InSbSe3, sheet, on the lattice of BiSbSe3 / optB86b-vdW (remark: doubtful) / ionization potential (IP) 6.06 eV
ordered GaTe0.25Se0.25S0.5, 2D slab / HSE06@PBE (remark: doubtful) / ionization potential (IP) 5.74 eV
TiO2, 2D slab / r2SCAN / ionization potential (IP) 8.69 eV
AlCl3, 2D slab, both in-plane lattice constants changed by +1% / PBE / ionization potential (IP) 8.01 eV
WTe2, 2D slab, both in-plane lattice constants changed by +2% / r2SCAN / ionization potential (IP) 4.97 eV
As4S3Se3, sheet, on the lattice of Sb4S3Se3 / HSE06@PBE (remark: doubtful) / ionization potential (IP) 6.07 eV
WSSe, 2D slab / r2SCAN (remark: doubtful) / ionization potential (IP) 5.29 eV
NbReS2Te2, 2D slab, both in-plane lattice constants changed by +3.6% / PBE (remark: doubtful) / ionization potential (IP) 4.21 eV
GeSSe, 2D slab, same cell size and shape as SnSSe / PBEsol (remark: doubtful) / ionization potential (IP) 6.67 eV
ZrSe2, 2D slab / PBE / ionization potential (IP) 5.62 eV
ZrNCl, 2D slab / LDA / ionization potential (IP) 6.93 eV
In2AlGaSe2Te2, sheet / PBEsol (remark: doubtful) / ionization potential (IP) 5.65 eV
FeCrBr6, 2D slab / rSCAN (remark: not the ground state) / ionization potential (IP) 7.03 eV
ordered HfTe0.5Se0.5S, 2D slab, both in-plane lattice constants changed by +0.5% / WC / ionization potential (IP) 5.60 eV
Ga5InTe5Se, 2D slab, both in-plane lattice constants changed by +1.5% / RPBE (remark: doubtful) / ionization potential (IP) 5.28 eV
IrCoCl6, 2D slab / PBE / ionization potential (IP) 6.32 eV
VOCl, 2D slab, both in-plane lattice constants changed by -1% / r2SCAN / ionization potential (IP) 5.73 eV
Mo2SeS3, sheet, -1.6% uniaxial strain along a shortest lattice vector / PBEsol / ionization potential (IP) 5.74 eV
PbI2, 2D slab / PBEsol / ionization potential (IP) 6.33 eV
BiSbS3, 2D slab, both in-plane lattice constants changed by +2.4% / BLYP / ionization potential (IP) 6.02 eV
ordered SnSe0.5Te0.5, 2D slab / rev-vdW-DF2 / ionization potential (IP) 4.23 eV
BiNaCl4, 2D slab / HSE06@PBE / ionization potential (IP) 8.15 eV
GeSe, sheet / PBE+SOC / ionization potential (IP) 4.18 eV
HSnPO3, 2D slab / HSE06@PBE / ionization potential (IP) 6.88 eV